PET-OMAD-S (machine-learned potential) run on AlCuTi2 (Pmmm) finished: shear modulus (Hill average) = 39.53 GPa, Young's modulus (Hill average) = 106.3 GPa, Poisson's ratio (Hill average) = 0.344, longitudinal speed of sound in a polycrystal = 5.625 km/s, transverse speed of sound in a polycrystal = 2.740 km/s, elastic Debye temperature = 374.2 K
PET-MAD-S 1.6 (machine-learned potential) run on GaCuSrBa (R3m) finished: shear modulus (Hill average) = 7.54 GPa, Young's modulus (Hill average) = 19.74 GPa, elastic constant C11 = 41.02 GPa, elastic constant C12 = 11.78 GPa, elastic constant C13 = 6.73 GPa, elastic constant C33 = 26.59 GPa
PET-OMat-S (machine-learned potential) run on YGe2NbO8 (I-4m2) finished: shear modulus (Hill average) = 73.58 GPa, Young's modulus (Hill average) = 193.2 GPa, elastic constant C11 = 300.5 GPa, elastic constant C12 = 60.24 GPa, elastic constant C13 = 115.2 GPa, elastic constant C33 = 401.9 GPa
PET-MAD-S 1.6 (machine-learned potential) run on IrCsS2 (R-3m) finished: shear modulus (Hill average) = 38.51 GPa, Young's modulus (Hill average) = 97.87 GPa, elastic constant C11 = 155.6 GPa, elastic constant C12 = 44.26 GPa, elastic constant C13 = 40.38 GPa, elastic constant C33 = 96.09 GPa
GGA-PBEsol run on In6PSb4As (C2) finished: shear modulus (Hill average) = 22.77 GPa, Young's modulus (Hill average) = 58.91 GPa, highest zone-centre vibration of the computed cell = 292.5 cm⁻¹, energy of mixing from In6PAs5 and In6PSb5 in the C222 structure = 2.597 meV/atom, Poisson's ratio (Hill average) = 0.294, Vickers hardness (empirical estimate) = 3.438 GPa
GGA-PBEsol run on MgBaNF (P4/nmm) finished: shear modulus (Hill average) = 22.66 GPa, Young's modulus (Hill average) = 61.03 GPa, elastic constant C11 = 136.0 GPa, elastic constant C12 = 22.97 GPa, elastic constant C13 = 38.77 GPa
PET-OMAD-S (machine-learned potential) run on PtCoSi4 (P4/mmm) finished: shear modulus (Hill average) = 54.62 GPa, Young's modulus (Hill average) = 147.6 GPa, highest zone-centre vibration of the computed cell = 416.1 cm⁻¹, Poisson's ratio (Hill average) = 0.351, longitudinal speed of sound in a polycrystal = 5.743 km/s, transverse speed of sound in a polycrystal = 2.749 km/s
PET-OMat-S (machine-learned potential) run on SnNbTi2 (Cmcm) finished: shear modulus (Hill average) = 55.38 GPa, Young's modulus (Hill average) = 144.4 GPa, Poisson's ratio (Hill average) = 0.304, longitudinal speed of sound in a polycrystal = 5.295 km/s, transverse speed of sound in a polycrystal = 2.808 km/s, elastic Debye temperature = 355.4 K
MACE-MPA-0 (machine-learned potential) run on Mn3Pb (Fm-3m) (remark: not the ground state) finished: shear modulus (Hill average) = 27.67 GPa, Young's modulus (Hill average) = 74.31 GPa, elastic constant C11 = 85.42 GPa, elastic constant C12 = 75.43 GPa, elastic constant C44 = 70.10 GPa, Poisson's ratio (Hill average) = 0.343
r²SCAN run on Rh3ScC (Pm-3m) finished: shear modulus (Hill average) = 93.30 GPa, Young's modulus (Hill average) = 246.7 GPa, elastic constant C11 = 374.2 GPa, elastic constant C12 = 159.4 GPa, elastic constant C44 = 84.92 GPa, Poisson's ratio (Hill average) = 0.322
PET-MAD-S 1.6 (machine-learned potential) run on ZnPtScMg (F-43m) finished: shear modulus (Hill average) = 40.00 GPa, Young's modulus (Hill average) = 105.5 GPa, elastic constant C11 = 121.2 GPa, elastic constant C12 = 84.95 GPa, elastic constant C44 = 67.43 GPa, Poisson's ratio (Hill average) = 0.319
PET-OMat-S (machine-learned potential) run on Ta2Al5Co (Cmmm) (remark: not the ground state) finished: shear modulus (Hill average) = 69.74 GPa, Young's modulus (Hill average) = 177.5 GPa, highest zone-centre vibration of the computed cell = 369.9 cm⁻¹, energy of mixing from TaAl3 and TaCo3 in the I4/mmm structure = 108.2 meV/atom, Poisson's ratio (Hill average) = 0.273, longitudinal speed of sound in a polycrystal = 5.469 km/s
PET-MAD-S 1.6+D3(BJ) (machine-learned potential) run on Ba2SrMoO6 (Fm-3m) finished: shear modulus (Hill average) = 361.1 GPa, Young's modulus (Hill average) = 277.3 GPa, elastic constant C11 = 494.6 GPa, elastic constant C12 = -185.2 GPa, elastic constant C44 = 376.0 GPa, Poisson's ratio (Hill average) = -0.616
PET-OMat-S (machine-learned potential) run on MnNaSe2 (I-4m2) finished: shear modulus (Hill average) = 5.62 GPa, Young's modulus (Hill average) = 15.95 GPa, elastic constant C11 = 51.43 GPa, elastic constant C12 = 19.09 GPa, elastic constant C13 = 27.27 GPa, elastic constant C33 = 43.33 GPa
PET-OMAD-S (machine-learned potential) run on In5P4As (I-4m2) finished: shear modulus (Hill average) = 30.25 GPa, Young's modulus (Hill average) = 78.20 GPa, elastic constant C11 = 110.4 GPa, elastic constant C12 = 28.74 GPa, elastic constant C13 = 49.90 GPa, elastic constant C33 = 87.54 GPa
PET-OMAD-S (machine-learned potential) run on Ta2Sn (I4/mmm) finished: shear modulus (Hill average) = 69.71 GPa, Young's modulus (Hill average) = 184.4 GPa, elastic constant C11 = 229.9 GPa, elastic constant C12 = 186.3 GPa, elastic constant C13 = 106.7 GPa, elastic constant C33 = 299.7 GPa
GGA-PBEsol run on Ce3CrN (Pm-3m) finished: shear modulus (Hill average) = 20.59 GPa, Young's modulus (Hill average) = 56.55 GPa, elastic constant C11 = 145.7 GPa, elastic constant C12 = 38.42 GPa, elastic constant C44 = 9.44 GPa, largest spin moment on one atom = 3.597 μB
GGA-PBEsol run on scheelite scandium vanadate finished: shear modulus (Hill average) = 38.68 GPa, Young's modulus (Hill average) = 108.0 GPa, elastic constant C11 = 299.1 GPa, elastic constant C12 = 147.5 GPa, elastic constant C13 = 111.0 GPa, elastic constant C33 = 235.4 GPa
PET-OMat-S (machine-learned potential) run on SrBaH3I (C2/m) finished: shear modulus (Hill average) = 15.57 GPa, Young's modulus (Hill average) = 39.63 GPa, Poisson's ratio (Hill average) = 0.273, longitudinal speed of sound in a polycrystal = 3.352 km/s, transverse speed of sound in a polycrystal = 1.873 km/s, elastic Debye temperature = 221.1 K
PET-OMat-S (machine-learned potential) run on PdV (P4/mmm) finished: shear modulus (Hill average) = 92.81 GPa, Young's modulus (Hill average) = 238.2 GPa, elastic constant C11 = 371.1 GPa, elastic constant C12 = 66.14 GPa, elastic constant C13 = 111.8 GPa, elastic constant C33 = 326.6 GPa
MACE-MPA-0 (machine-learned potential) run on V3CrB8 (P6/mmm) finished: shear modulus (Hill average) = 232.0 GPa, Young's modulus (Hill average) = 555.9 GPa, elastic constant C11 = 665.6 GPa, elastic constant C12 = 150.5 GPa, elastic constant C13 = 157.2 GPa, elastic constant C33 = 517.6 GPa
GGA-PBEsol run on SnHfSr2O6 (C2/m) finished: shear modulus (Hill average) = 80.42 GPa, Young's modulus (Hill average) = 206.9 GPa, Poisson's ratio (Hill average) = 0.286, longitudinal speed of sound in a polycrystal = 6.167 km/s, transverse speed of sound in a polycrystal = 3.374 km/s
vdW-DF-cx run on Hg3Te2I2 (I213) finished: shear modulus (Hill average) = 5.12 GPa, Young's modulus (Hill average) = 14.30 GPa, elastic constant C44 = 11.58 GPa
EAM (force field) run on W3Fe (R-3m) finished: shear modulus (Hill average) = 126.7 GPa, Young's modulus (Hill average) = 326.0 GPa, Poisson's ratio (Hill average) = 0.287, longitudinal speed of sound in a polycrystal = 5.002 km/s, transverse speed of sound in a polycrystal = 2.734 km/s, elastic Debye temperature = 369.0 K